When perovskite YRuO3 is calculated with r2SCAN meta-GGA, the E_f(V_O) at the surface is 3.59 eV.